formula; symmetry; case; theory; remark; result
HgGeSe; #12; -; r2SCAN+rVV10; -; "EFG tensor eigenvalue Vzz for Hg 12.4 ×10²¹ V/m²; asymmetry parameter η of the Hg EFG tensor 0.96; size of the Hg NMR quadrupolar coupling CQ 116 MHz; frequency of the uppermost Hg NQR line 66.3 MHz"
Nb2FeCo3; #194; -; r2SCAN + SOC; -; "magnetic anisotropy constant K 0.96 MJ/m³; magnetic anisotropy ΔE 0.12 meV per magnetic atom"
ScAs3O9; Cc; -; r2SCAN; -; "square root of the per-axis mean-square displacement (MSD) of Sc at 0 K 0.044 Å; square root of the per-axis mean-square displacement (MSD) of As at 0 K 0.038 Å; square root of the per-axis mean-square displacement (MSD) of O at 0 K 0.064 Å"
Y3Mg3IrCu2; #189; -; r2SCAN; -; asymmetry parameter η of the Y EFG tensor 0.28
1L-BiTeI/1L-InSe; -; -; r2SCAN+rVV10 with HSE06 band edges; -; CBO (BiTeI − InSe) -1.250 eV
SrFe(CO3)2; #2; -; r2SCAN+U shifted to the HSE06 gap; -; "energy at which direct absorption first reaches 1 per micrometre 4.23 eV; calculated absorption onset relative to the band gap 0.28 eV; energy at which direct absorption first reaches 10 per micrometre 6.31 eV"
SrAuScSe3; Pnma; -; r2SCAN; -; "size of the Au NMR quadrupolar coupling CQ 202 MHz; frequency of the uppermost Au NQR line 101 MHz"
CuHg(SeO3)2; #14; -; r2SCAN+U; -; "EFG tensor eigenvalue Vzz for Hg -25.2 ×10²¹ V/m²; asymmetry parameter η of the Hg EFG tensor 0.42"
Sb(0001) on top of WSi2(110); -; -; r2SCAN+rVV10; -; adhesion work (no more than twice the surface energy of the metal) 0.72 J m⁻²
Nb2CSe2; #164; -; r2SCAN+rVV10; -; Ranganathan–Ostoja-Starzewski anisotropy index 4.4
La2ScInO6; #14; -; r2SCAN; -; polaron-renormalised hole mass 2.7 mₑ
PdAgAu; I4mm; 197Au Mössbauer spectrum; r2SCAN; -; "quadrupolar splitting for Au 0.23 mm/s; EFG tensor eigenvalue Vzz for Au 2.17 ×10²¹ V/m²; asymmetry parameter η of the Au EFG tensor 0.00"
WFeRhIr; #119; -; r2SCAN; -; "EFG tensor eigenvalue Vzz for Ir 1.01 ×10²¹ V/m²; asymmetry parameter η of the Ir EFG tensor 0.00; size of the Ir NMR quadrupolar coupling CQ 20.0 MHz; frequency of the uppermost Ir NQR line 9.98 MHz"
La3CuSiSe7; #173; conduction electrons; HSE06 + SOC; -; thermoelectric power at 900 K and a carrier density of 1e+21 cm⁻³ -50 μV K⁻¹
β-HfMo2O8; #15; molybdenum antisite on the hafnium site, at the chemical potential limit most favorable to the defect; r2SCAN with HSE06 band edges; further charges may be stable; energy of defect formation with the Fermi level at the gap centre 0.78 eV
BiSbTe3; #160; conduction electrons; r2SCAN + SOC; The undoped crystal's own electrons and holes change the coefficient by 10 μV/K or more up to 10¹⁹ per cm³ at 300 K, up to 10¹⁹ at 600 K and up to 10²⁰ at 900 K, and the second set's often at heavier doping and lower temperature too. Those values, of which some even have their sign reversed, hang on the gap, and on giving electrons and holes the same relaxation time. r2SCAN usually makes a gap too narrow. HSE06 gives these bands a gap of 0.06 eV; "thermoelectric power at 900 K and a carrier density of 1e+18 cm⁻³ 19 μV K⁻¹; thermoelectric power at 900 K and a carrier density of 1e+19 cm⁻³ 2 μV K⁻¹"
LaAsTe; Pnma; -; HSE06 + SOC; -; thermopower S (undoped, a direction, 300 K) 43 μV K⁻¹
BaAu2(SO4)4; #12; 300 K; r2SCAN; -; median lifetime of phonons carrying heat along the worst-conducting direction 7.5 ps
Zn2NF; #33; -; r2SCAN; -; "square root of the per-axis mean-square displacement (MSD) of Zn at 0 K 0.048 Å; square root of the per-axis mean-square displacement (MSD) of N at 0 K 0.054 Å; square root of the per-axis mean-square displacement (MSD) of F at 0 K 0.077 Å"
Au3Sb; Pm-3m; 197Au Mössbauer spectrum; r2SCAN; -; "quadrupolar splitting for Au -0.63 mm/s; EFG tensor eigenvalue Vzz for Au -5.90 ×10²¹ V/m²; asymmetry parameter η of the Au EFG tensor 0.00"
K2NpSnCl8; #10; -; r2SCAN+rVV10; -; V/N 32 Å³/atom
CoP2O7; #4; -; r2SCAN+U; -; "VBM-referenced center of mass of the occupied Co 3d partial DOS -3.69 eV; VBM-referenced center of mass of the occupied P 3p partial DOS -5.35 eV; VBM-referenced center of mass of the occupied O 2p partial DOS -3.02 eV"
CsNdHgSe3; #63; -; r2SCAN+rVV10; -; "EFG tensor eigenvalue Vzz for Hg -18.9 ×10²¹ V/m²; asymmetry parameter η of the Hg EFG tensor 0.27"
MnRh5Pd2; I4/mmm; -; r2SCAN + SOC; -; "orbital magnetic moment of manganese with spins along [1 −1 0] 0.029 Bohr magnetons; orbital magnetic moment of palladium with spins along [1 −1 0] 0.016 Bohr magnetons; orbital moment per Mn atom (M ∥ c) 0.024 Bohr magnetons; orbital moment per Pd atom (M ∥ c) 0.016 Bohr magnetons"